At the r²SCAN level, orthorhombic MgPdPt2O6 (space group #65) shows a maximum phonon frequency of 755 1/cm, a highest Γ-point LO phonon wavenumber of 737 1/cm, an average phonon wavenumber of 403 1/cm, a TD derived from the average phonon frequency of 774 K, a width of the largest phonon bandgap of 0 1/cm and a phonon zero-point energy EZP of 75.0 meV/atom.

At the r²SCAN level, monoclinic InTaO4 shows a single-axis rms displacement u_rms (In, 0 K) of 0.032 Å, a single-axis rms displacement u_rms (Ta, 0 K) of 0.027 Å and a single-axis rms displacement u_rms (O, 0 K) of 0.054 Å.

At the r²SCAN level, orthorhombic Sc2GeS4 (space group #62) shows a wavenumber of the most intense infrared band of 261 1/cm, a band strength A of the most intense IR absorption of 703 km/mol, a total IR intensity of 5392 km/mol and a highest polar longitudinal optical phonon frequency of 387 1/cm.

According to r²SCAN, BN (space group F-43m) (at 300 K) has a median mean free path of heat-carrying phonons of 320 nm, a median group velocity vg of the heat carriers of 9.6 km s⁻¹ and a median τph (heat carriers) of 30 ps.

According to r²SCAN, orthorhombic AgCrHfS4 (space group #74) (absolute temperature 600 K) has a percentage ratio of third-order to harmonic forces under classical thermal sampling of 27, a 100 × τ_4ph⁻¹/τ_total⁻¹ for heat-carrying modes of 17 and a percentage contribution of tunneling to thermal conductivity of 14.

At the HSE06+SOC level, L12 ScAl3 shows a σ/τ at zero doping and T = 300 K of 820 ×10¹⁸ per Ω m s, a σ/τ at zero doping and T = 600 K of 810 ×10¹⁸ per Ω m s and a σ/τ at zero doping and T = 900 K of 810 ×10¹⁸ per Ω m s.

At the r2SCAN+SOC level, valence-band holes in monoclinic Ag2HgSiTeS3 (space group #8) (remark: The undoped crystal's own electrons and holes change the coefficient by 10 μV/K or more up to 10¹⁸ per cm³ at 600 K and up to 10¹⁹ at 900 K, and the second set's often at heavier doping and lower temperature too. Those values, of which some even have their sign reversed, hang on the gap, and on giving electrons and holes the same relaxation time. r2SCAN usually makes a gap too narrow. HSE06 gives these bands a gap of 1.09 eV) shows a maximum PF/τ at 300 K of 10 ×10¹⁰ W/(m K² s), a maximum PF/τ at 600 K of 26 ×10¹⁰ W/(m K² s) and a maximum PF/τ at 900 K of 37 ×10¹⁰ W/(m K² s).

According to r²SCAN, Ba2Zr3O8 (space group C2/m) (at 300 K) has a median mean free path of heat-carrying phonons of 45 nm, a median group velocity vg of the heat carriers of 2.7 km s⁻¹ and a median τph (heat carriers) of 15 ps.

At the HSE06+SOC level, valence-band holes in monoclinic YCrO4F (space group #12) (remark: The holes are so heavy that they may hop rather than move in bands, which the calculation assumes) shows a maximum PF/τ at 300 K of 12 ×10¹⁰ W/(m K² s), a maximum PF/τ at 600 K of 14 ×10¹⁰ W/(m K² s) and a maximum PF/τ at 900 K of 14 ×10¹⁰ W/(m K² s).

According to r²SCAN, Li2MgSiO4 (space group P21/c) (at 600 K) has a 50% thermal conductivity accumulation frequency of 84 1/cm and a 90% thermal conductivity accumulation frequency of 202 1/cm.

At the r²SCAN level, cubic BiNiSe (space group #198) shows a F_vib(50 K) of 24 meV/atom, a F_vib(100 K) of 19 meV/atom, a F_vib(200 K) of -4 meV/atom, a F_vib(298 K) of -39 meV/atom, a F_vib(600 K) of -188 meV/atom and a F_vib(1000 K) of -447 meV/atom.

At the r²SCAN level, GdCoSi (space group P4/nmm) shows a mean on-site force constant Φii of Gd of 114 N/m, a mean on-site force constant Φii of Co of 191 N/m and a mean on-site force constant Φii of Si of 175 N/m.